{"formula": "bare Cu(111)", "case": "reaction [C4H9S]* + Ru(acac)2(CO)2 → acac* + [C4H9S]Ru(acac)(CO)2 (Ru(acac)2(CO)2 = bis(acetylacetonato)dicarbonylruthenium) at a full inhibitor layer of butanethiol (bound by BuSH → C4H9S* + ½ H2; 6.1 per nm²), 1.48 nm² cell, gas at 10 Pa", "xc": "transition-state theory on rev-vdW-DF2//r2SCAN+rVV10", "remark": "not checked against measurements; a structure isn't fully relaxed; a surface atom is drawn up, over an unknown barrier; an inhibitor lifts off the surface, over an unknown barrier; from a constrained structure, not a true saddle; the final products' energy is unknown; with estimated vibrations", "base-10 logarithm of the per-site net rate in s⁻¹ at 150 °C, assuming no competing reactions": -46.2, "base-10 logarithm of the per-site net rate in s⁻¹ at 250 °C, assuming no competing reactions": -37.8, "base-10 logarithm of the per-site net rate in s⁻¹ at 350 °C, assuming no competing reactions": -32.0}
{"formula": "amorphous SiO2 with 4.1 OH/nm²", "case": "reaction C10H23Si* + H2O → C10H24OSi + H* at a full inhibitor layer of (dimethylamino)dimethyl(octyl)silane (bound by SiMe2(nOct)(NMe2) + H* → SiC10H23* + C2H7N; 2.8 per nm²), 1.45 nm² cell, gas at 10 Pa", "xc": "transition-state theory on ωB97M-V//r2SCAN+rVV10", "remark": "r2SCAN+rVV10 missed its lab check on layers' densities and losses; one patch of a glass that a learned potential made; the reference surface relaxed to a lower form; the slab has a lower form", "base-10 logarithm of the per-site net rate in s⁻¹ at 150 °C, assuming no competing reactions": -11.0, "base-10 logarithm of the per-site net rate in s⁻¹ at 250 °C, assuming no competing reactions": -9.0, "base-10 logarithm of the per-site net rate in s⁻¹ at 350 °C, assuming no competing reactions": -7.6, "base-10 logarithm of the per-site net rate in s⁻¹ at 450 °C, assuming no competing reactions": -6.6}
{"formula": "clean (110) surface of tungsten", "case": "reaction Hf(NMe2)4 → Hf(NMe2)3* + NMe2* (Hf(NMe2)4 = tetrakis(dimethylamido)hafnium) at a full inhibitor layer of chlorotrimethylsilane (bound by SiMe3Cl → SiC3H9* + Cl*; 2.0 per nm²), 1.48 nm² cell, gas at 10 Pa", "xc": "transition-state theory on r2SCAN+rVV10", "remark": "not checked against measurements; a product has no bond to the surface, and might desorb; from a constrained structure, not a true saddle; the inhibitors move aside, over an unknown barrier; the product can fall back, so it assumes a further step that takes 1 s; the top may be a constrained point on the way into the layer; with estimated vibrations", "base-10 logarithm of the per-site net rate in s⁻¹ at 150 °C, assuming no competing reactions": -6.6}
{"formula": "amorphous HfO2 with 6.7 OH/nm²", "case": "reaction [C6H5O3P]H* + Hf(NMe2)4 → [C6H5O3P]Hf(NMe2)3* + HNMe2 (Hf(NMe2)4 = tetrakis(dimethylamido)hafnium) at a full inhibitor layer of phenylphosphonic acid (bound by PhPO3H2 + OH* → PC6H5O3* + H* + H2O; 3.3 per nm²), less one molecule per cell,, 1.19 nm² cell, gas at 10 Pa", "xc": "transition-state theory on HSE06-D3(BJ)//r2SCAN+rVV10", "remark": "not checked against measurements; an upper limit; one patch of a glass that a learned potential made; the reference layer relaxed to a lower form; with estimated vibrations", "base-10 logarithm of the per-site net rate in s⁻¹ at 150 °C, assuming no competing reactions": 4.1, "base-10 logarithm of the per-site net rate in s⁻¹ at 250 °C, assuming no competing reactions": 4.1, "base-10 logarithm of the per-site net rate in s⁻¹ at 350 °C, assuming no competing reactions": 4.0}
{"formula": "clean (0001) surface of ruthenium", "case": "reaction C8H20NSi* + H2O → SiMe2(nBu)(NMe2) + OH* at a full inhibitor layer of butyl(dimethylamino)dimethylsilane (bound by SiMe2(nBu)(NMe2) → SiC8H20N* + ½ H2; 1.9 per nm²), 1.57 nm² cell, gas at 10 Pa", "xc": "transition-state theory on optB88-vdW//r2SCAN+rVV10", "remark": "r2SCAN+rVV10 missed its lab check on layers' densities and losses; the loss may only thin the layer", "base-10 logarithm of the per-site net rate in s⁻¹ at 150 °C, assuming no competing reactions": -4.2, "base-10 logarithm of the per-site net rate in s⁻¹ at 250 °C, assuming no competing reactions": -3.1, "base-10 logarithm of the per-site net rate in s⁻¹ at 350 °C, assuming no competing reactions": -2.3, "base-10 logarithm of the per-site net rate in s⁻¹ at 450 °C, assuming no competing reactions": -1.7}
{"formula": "bare TiN(100) slab", "case": "reaction [C7H8N]* + MoO2Cl2 → Cl* + [C7H8N]MoO2Cl at a full inhibitor layer of p-toluidine (bound by toluidine → C7H8N* + ½ H2; 5.6 per nm²), less one molecule per cell,, 1.78 nm² cell, gas at 10 Pa", "xc": "transition-state theory on r2SCAN+rVV10", "remark": "not checked against measurements; from a constrained structure, not a true saddle; in the adsorbed product the ligand only bridges to the surface; the top may be a constrained point on the way into the layer; with estimated vibrations", "base-10 logarithm of the per-site net rate in s⁻¹ at 250 °C, assuming no competing reactions": -15.6, "base-10 logarithm of the per-site net rate in s⁻¹ at 400 °C, assuming no competing reactions": -12.5, "base-10 logarithm of the per-site net rate in s⁻¹ at 550 °C, assuming no competing reactions": -10.5}
{"formula": "amorphous Si3N4 slab terminated by F (4.3 per nm²) and NH (4.3 per nm²)", "case": "reaction F* + Hf(MeCp)2Me(OMe) → OMe* + Hf(MeCp)2MeF (Hf(MeCp)2Me(OMe) = methoxo(methyl)bis(methylcyclopentadienyl)hafnium), 1.16 nm² cell, gas at 10 Pa", "xc": "transition-state theory on optB88-vdW//r2SCAN+rVV10", "remark": "r2SCAN+rVV10 missed its lab check on sticking probabilities; a higher saddle may lie on the way; its edge-sharing tetrahedra may be unusually reactive; one patch of a glass that a learned potential made; the slab has a lower form", "base-10 logarithm of the per-site net rate in s⁻¹ at 150 °C, assuming no competing reactions": -4.4, "base-10 logarithm of the per-site net rate in s⁻¹ at 250 °C, assuming no competing reactions": -4.5, "base-10 logarithm of the per-site net rate in s⁻¹ at 350 °C, assuming no competing reactions": -4.5, "base-10 logarithm of the per-site net rate in s⁻¹ at 450 °C, assuming no competing reactions": -4.5}